First-principles data

Li2TaNbO6 in R-3 (+3% uniaxial strain along [0001]) was studied in GGA-PBE, where its ΔE vs. the undeformed cell equals 6.399 meV per atom and its tension-positive uniaxial stress equals 6.603 GPa.

tetragonal ordered W0.5Mo0.5O3 in P4/nmm (+1% (110) biaxial strain) was studied in GGA-PBEsol, where its ΔE vs. the undeformed cell equals 2.813 meV per atom and its mean in-plane normal stress in the tension-positive convention equals 3.485 GPa.

Within GGA-PBEsol, a two-dimensional crystal of BiSb3Se3Te3 (uniaxially strained in-plane by +3%, normal to a shortest lattice vector) is found to have a ΔE vs. the undeformed cell of 4.471 meV per atom and a uniaxial membrane stress (negative in compression) of 1.579 N/m.

Within PBE+D3, rock-salt sodium fluoride (shear strain of +1.5% between the [001] and [110] directions) is found to have a ΔE vs. the undeformed cell of 0.199 meV per atom and a shear stress of 0.366 GPa.

Within SevenNet-0+D3(BJ) (machine-learned potential), cubic lead metagermanate in Pm-3m (ε_[001] = -1%, uniaxial) is found to have a ΔE vs. the undeformed cell of 0.602 meV per atom and a tension-positive uniaxial stress of -1.679 GPa.

Within PET-OMAD-S (machine-learned potential), orthorhombic Sn2GeC in I212121 ((001) in-plane biaxial strain of +3.6%, no out-of-plane cell relaxation) is found to have a ΔE vs. the undeformed cell of 27.57 meV per atom and a mean in-plane normal stress in the tension-positive convention of 5.401 GPa.

β-cupric selenide (-0.8% (001) biaxial strain) was studied in PET-OMAD-S (machine-learned potential), where its ΔE vs. the undeformed cell equals 1.513 meV per atom and its mean in-plane normal stress in the tension-positive convention equals -1.627 GPa.

Within SevenNet-0+D3(BJ) (machine-learned potential), monoclinic HfPtS4 in P2/m ((100) in-plane biaxial strain of +1.5%, no out-of-plane cell relaxation) is found to have a ΔE vs. the undeformed cell of 4.074 meV per atom and a mean in-plane normal stress in the tension-positive convention of 2.221 GPa.

tetragonal anhydrous lithium hydroxide in P4/nmm (ε_[110] = -0.8%, uniaxial) was studied in PBE+D3(BJ), where its ΔE vs. the undeformed cell equals 0.208 meV per atom and its tension-positive uniaxial stress equals -0.642 GPa.

orthorhombic chromic anhydride in Ama2 (ε_[100] = +2%, uniaxial) was studied in r²SCAN+D3(BJ), where its ΔE vs. the undeformed cell equals 1.596 meV per atom and its tension-positive uniaxial stress equals 1.974 GPa.

Within r²SCAN, rhombohedral TlInP2 in R3m (-2% (11-20) biaxial strain) is found to have a ΔE vs. the undeformed cell of 8.066 meV per atom and a mean in-plane normal stress in the tension-positive convention of -2.467 GPa.

Within DFT-LDA, cubic thallium hexachlorostannate in Fm-3m (-2.4% (001) biaxial strain) is found to have a ΔE vs. the undeformed cell of 5.005 meV per atom and a mean in-plane normal stress in the tension-positive convention of -1.514 GPa.

monoclinic Fe2CoNiB4 in Pm (-1% (001) biaxial strain) was studied in PET-OMat-S (machine-learned potential), where its ΔE vs. the undeformed cell equals 2.035 meV per atom and its mean in-plane normal stress in the tension-positive convention equals -4.168 GPa.

trigonal ordered GaSe0.25S0.75 in P3m1 ((0001) in-plane biaxial strain of +3.6%, no out-of-plane cell relaxation) was studied in PBE+D3(BJ) (remark: doubtful), where its ΔE vs. the undeformed cell equals 21.17 meV per atom.

Within PET-MAD-S 1.6 (machine-learned potential), monoclinic ordered Si1.5Ge0.5C in Cm (-0.75% (001) biaxial strain) is found to have a ΔE vs. the undeformed cell of 1.136 meV per atom and a mean in-plane normal stress in the tension-positive convention of -1.921 GPa.

Within GGA-PBEsol, monoclinic ordered Ta0.5Nb0.5P in Pc (+1.5% (001) biaxial strain) is found to have a ΔE vs. the undeformed cell of 8.837 meV per atom and a mean in-plane normal stress in the tension-positive convention of 6.148 GPa.

trigonal ordered In0.375Ga0.375Al0.25As in P3m1 (-2.4% (0001) biaxial strain) was studied in GGA-PBE, where its ΔE vs. the undeformed cell equals 12.52 meV per atom and its mean in-plane normal stress in the tension-positive convention equals -3.309 GPa.

rhombohedral ordered CdS0.2Te0.8 in R3m (ε_[11-20] = +0.8%, uniaxial) was studied in GGA-PBEsol, where its ΔE vs. the undeformed cell equals 0.209 meV per atom and its tension-positive uniaxial stress equals 0.322 GPa.

trigonal NbMoN2 in P-3m1 (-1% (10-10) biaxial strain) was studied in PET-MAD-S 1.6 (machine-learned potential), where its ΔE vs. the undeformed cell equals 4.100 meV per atom and its mean in-plane normal stress in the tension-positive convention equals -6.163 GPa.

A two-dimensional crystal of ordered W0.5Mo0.5Te2 (both in-plane lattice constants changed by +1%) was studied in optB86b-vdW, where its ΔE vs. the undeformed cell equals 2.328 meV per atom and its avg. in-plane σ2D (tension > 0) equals 1.048 N/m.

Within MACE-MPA-0 (machine-learned potential), monoclinic Na4RuPtSb4 in C2/m (ε_[010] = +1.5%, uniaxial) is found to have a ΔE vs. the undeformed cell of 0.698 meV per atom and a tension-positive uniaxial stress of 0.566 GPa.

Within PET-MAD-S 1.6 (machine-learned potential), InAl3N4 in P3m1 (-1% biaxial strain in the (0001) plane) is found to have a ΔE vs. the undeformed cell of 2.851 meV per atom and a mean in-plane normal stress in the tension-positive convention of -3.978 GPa.

Within PET-OMAD-S (machine-learned potential), Cs2Pb2Cl3Br3 in P-4m2 (+3% biaxial strain in the (001) plane, other dimensions held) is found to have a ΔE vs. the undeformed cell of 11.17 meV per atom and a mean in-plane normal stress in the tension-positive convention of 1.454 GPa.

tetragonal AlGa2P3 in I-4m2 (+2% (001) biaxial strain) was studied in GFN1-xTB (tight binding), where its ΔE vs. the undeformed cell equals 5.473 meV per atom and its mean in-plane normal stress in the tension-positive convention equals 1.943 GPa.